At the r²SCAN level, CdZn2Te3 in Cc shows a n for E ∥ (θ = 29° from z, φ = 180° from x) of 2.777, a n (E ∥ b) of 2.790 and a n for E ∥ (θ = 61° from z, φ = 0° from x) of 2.790. According to r²SCAN, AgGaAl4S8 (silver gallium aluminum sulfide) in P-42m, no. 111 has an ordinary index of refraction no (E ⊥ c) of 2.194 and an index of refraction for c-polarized light of 2.230. At the r2SCAN and r2SCAN+rVV10 level, Sr2MgBiSb (strontium magnesium bismuth antimonide) in Cmc2_1, no. 36 shows a na of 3.075, a n (E ∥ b) of 3.017 and an index of refraction for c-polarized light of 3.002. At the r²SCAN level, HfZrO4 (hafnium zirconium oxide) in I4_1md, no. 109 shows an ordinary index of refraction no (E ⊥ c) of 2.254 and an index of refraction for c-polarized light of 2.134. According to r2SCAN and r2SCAN+rVV10, Cs2Te3 (cesium telluride) in Cmc2_1, no. 36 has a na of 3.222, a n (E ∥ b) of 2.007 and an index of refraction for c-polarized light of 2.840. According to r²SCAN, RbCd(NO2)3 in R3, no. 146 has an ordinary index of refraction no (E ⊥ c) of 1.663 and an index of refraction for c-polarized light of 1.660. According to r²SCAN, CaZn2Si2O7·H2O in Aea2, no. 41 has a na of 1.681, a n (E ∥ b) of 1.681 and an index of refraction for c-polarized light of 1.689. Experimentally, CaZn2Si2O7(H2O) (junitoite) has a refractive index of 1.664 (at 589 nm). At the r²SCAN level, SrCaZnP2 in Cmc21 shows a na of 2.945, a n (E ∥ b) of 2.800 and an index of refraction for c-polarized light of 2.823. According to r²SCAN, Zn5SeS4 in P3m1 has an ordinary index of refraction no (E ⊥ c) of 2.352 and an index of refraction for c-polarized light of 2.372. At the r2SCAN and r2SCAN+rVV10 level, Mg5Te4Se in P3m1, no. 156 shows an ordinary index of refraction no (E ⊥ c) of 2.196 and an index of refraction for c-polarized light of 2.220. At the r2SCAN and r2SCAN+rVV10 level, WMo2Se6 (tungsten molybdenum selenide) in P3m1, no. 156 shows an ordinary index of refraction no (E ⊥ c) of 3.867 and an index of refraction for c-polarized light of 2.388. At the r2SCAN and r2SCAN+rVV10 level, BaAg2HfS4 (barium silver hafnium sulfide) in I222, no. 23 shows a na of 2.514, a n (E ∥ b) of 2.489 and an index of refraction for c-polarized light of 2.421.